Calculated properties

formula & case & method & remark & trap charge state in equilibrium with E$_{F}$ at E$_{v}$ of 4H-SiC [e] & stable charge q for a Fermi energy at the 4H-SiC conduction-band edge [e] \\
\hline
vacant O site near the boundary between a nitrided SiO$_{2}$ film and the polar faces of the 4H polytype of SiC & nitrided SiO$_{2}$/4H-SiC(0001) interface 1 (Si face), 3.0 Å into the a-SiO$_{2}$, site coordinated by 2 Si & DFT-r2SCAN & one site in one model; shallow levels aren't counted; a lower state of another sort isn't counted & 2 & 0.00 \\